{"compound": "NbMo2ReS8", "space_group": "Imm2", "system": "neutral S_i, 24-site supercell, all Δμ = 0 relative to the elemental phases", "method": "r²SCAN", "remark": "doubtful: it includes the strain energy of another functional's geometry", "formation energy [eV]": 2.81}
{"compound": "PtSe", "space_group": "P42/m", "system": "(101) surface, 9.6 Å film", "method": "GGA-PBEsol", "electron affinity [eV]": 5.07}
{"compound": "Ti3Pd5", "space_group": "P4/mmm", "method": "PET-OMat-S (machine-learned potential)", "volume per atom [Å3/atom]": 15.7}
{"compound": "Sc5PdGa4", "space_group": "P4/mmm", "system": "(110)-oriented surface, 7.0 Å slab", "method": "r²SCAN", "mean nearest-neighbour (NN) spacing [Å]": 2.849, "film thickness (nucleus to nucleus) [Å]": 5.108, "shortest nearest-neighbor distance [Å]": 2.646}